First-principles data

We ran MACE-MPA-0 (machine-learned potential) on YLuAl2O6 (R32) and found that its ω_max(Γ) of the simulation cell is 753.8 cm^-1.
When ordered W0.5Mo0.5Se0.5Te1.5 (C2/m) is calculated with rev-vdW-DF2 (remark: doubtful), the me* is 0.55 m0.
When a (11-20) slab of B4 MgSe (4.2 Å slab) is calculated with PBE+D3(BJ), the ionization potential is 6.37 eV.
When Ni_Ru^{×} in Ru-Ni compound RuNi (R-3m) (Ru-rich environment, 32 atoms per supercell) is calculated with r²SCAN, the E_form is -0.65 eV.